{"compound": "3-atom In nucleus on a substrate-free MoS2 monolayer with one S vacancy for every 16 top S sites", "system": "most stable flat-lying geometry", "method": "r²SCAN+rVV10", "remark": "the flat form isn't level", "minimum intra-cluster In-In bond length [Å]": 3.05, "nearest-neighbor distance to a surface S atom [Å]": 2.84, "Σq_Bader over the cluster atoms [e]": 1.18, "total Hirshfeld spin moment of the cluster [μB]": 0.1, "cluster–support adhesion energy, E_adh (gas-phase cluster fixed in the adsorbed geometry as reference, positive for binding) [eV]": 4.15}
{"compound": "4-atom In cluster on H-covered Si(100)-(2×1), each dimer atom bearing one H", "system": "most stable flat-lying geometry", "method": "r²SCAN+rVV10", "remark": "the flat form isn't level", "minimum intra-cluster In-In bond length [Å]": 2.96, "nearest-neighbor distance to a surface H atom [Å]": 2.16, "Σq_Bader over the cluster atoms [e]": 0.99, "total Hirshfeld spin moment of the cluster [μB]": 0.0, "cluster–support adhesion energy, E_adh (gas-phase cluster fixed in the adsorbed geometry as reference, positive for binding) [eV]": 2.02}
{"compound": "a 5-atom In cluster on bare ZrN(100)", "system": "lowest flat-lying form", "method": "r²SCAN+rVV10", "minimum intra-cluster In-In bond length [Å]": 3.23, "nearest-neighbor distance to a surface N atom [Å]": 2.39, "Σq_Bader over the cluster atoms [e]": -0.84, "total Hirshfeld spin moment of the cluster [μB]": 0.0, "cluster–support adhesion energy, E_adh (gas-phase cluster fixed in the adsorbed geometry as reference, positive for binding) [eV]": 8.41}
{"compound": "In5 cluster on W(110)", "system": "most stable isomer not lying flat on the surface", "method": "r²SCAN+rVV10", "minimum intra-cluster In-In bond length [Å]": 2.90, "nearest-neighbor distance to a surface W atom [Å]": 2.70, "Σq_Bader over the cluster atoms [e]": 0.17, "total Hirshfeld spin moment of the cluster [μB]": 0.0, "cluster–support adhesion energy, E_adh (gas-phase cluster fixed in the adsorbed geometry as reference, positive for binding) [eV]": 10.18}
{"compound": "In3 cluster on Ta(110)", "system": "most stable flat-lying geometry", "method": "r²SCAN+rVV10", "minimum intra-cluster In-In bond length [Å]": 2.98, "nearest-neighbor distance to a surface Ta atom [Å]": 2.90, "Σq_Bader over the cluster atoms [e]": -0.48, "total Hirshfeld spin moment of the cluster [μB]": 0.0, "cluster–support adhesion energy, E_adh (gas-phase cluster fixed in the adsorbed geometry as reference, positive for binding) [eV]": 6.94}
{"compound": "adsorbed indium cluster of 2 atoms on clean monoclinic HfO2(-111)", "system": "most stable flat-lying geometry", "method": "r²SCAN+rVV10", "minimum intra-cluster In-In bond length [Å]": 3.03, "nearest-neighbor distance to a surface O atom [Å]": 2.44, "Σq_Bader over the cluster atoms [e]": 0.36, "total Hirshfeld spin moment of the cluster [μB]": 0.0, "cluster–support adhesion energy, E_adh (gas-phase cluster fixed in the adsorbed geometry as reference, positive for binding) [eV]": 2.11}
{"compound": "a 5-atom In cluster on bare MgO(100)", "system": "lowest heaped or upright form", "method": "r²SCAN+rVV10", "minimum intra-cluster In-In bond length [Å]": 2.96, "nearest-neighbor distance to a surface O atom [Å]": 2.44, "Σq_Bader over the cluster atoms [e]": -0.19, "total Hirshfeld spin moment of the cluster [μB]": 0.7, "cluster–support adhesion energy, E_adh (gas-phase cluster fixed in the adsorbed geometry as reference, positive for binding) [eV]": 2.63}
{"compound": "In_5 on Ru(0001)-(2×2)-O (0.25 ML, hcp sites)", "system": "most stable isomer not lying flat on the surface", "method": "r²SCAN+rVV10", "remark": "the slab's magnetism may be an artefact", "minimum intra-cluster In-In bond length [Å]": 3.01, "nearest-neighbor distance to a surface O atom [Å]": 2.63, "Σq_Bader over the cluster atoms [e]": 1.57, "total Hirshfeld spin moment of the cluster [μB]": 0.0, "cluster–support adhesion energy, E_adh (gas-phase cluster fixed in the adsorbed geometry as reference, positive for binding) [eV]": 9.29}